Calculated properties

Within LDA, trigonal Al4TeSSe2 [P3m1, #156] is found to have a B_0 of 31 GPa. A sheet of WMoS4 [Cm] (2 layers) was studied in PBE0@PBE (remark: doubtful), where its ionization potential (IP) equals 5.93 eV. L11 PdPt was studied in LDA, where its lattice constant a equals 2.733 angstrom and its lattice parameter c equals 13.44 angstrom. Within LDA, a sheet of Ge3Sb6Se2STe9 (remark: doubtful: it includes the strain energy of another functional's geometry) is found to have a formation energy from the elements of -0.12 eV per atom. Rb_Ba in tetragonal BaPtSi3 [I4mm, #107] (sublattice concentration 1/5) was studied in PBEsol, where its density of states N(E) averaged over approximately E_F ± 0.4 eV equals 0.323 states/eV per atom. Within PBEsol, neutral V_N (site 2 of 2) in beta-Nb2N [P-31m, #162] (periodic cell with 27 atoms) is found to have a density of states N(E) averaged over approximately E_F ± 0.4 eV of 0.502 states/eV per atom. Within PBE, monoclinic Mg5ZnO6 [C2/m, #12] is found to have a lattice constant a of 15.66 angstrom, a b of 3.016 angstrom, a lattice parameter c of 5.219 angstrom, a ρ_calc of 4.044 g/cc, a mean distance to the closest neighbouring atom of 2.121 angstrom and a mean interatomic distance between zinc and its 6 nearest neighbouring atoms of 2.161 angstrom. Within PBE0@PBE, orthorhombic HfSnS4 (110) [Imma, #74] (5.2 Å thick layer) is found to have an ionization potential (IP) of 7.04 eV.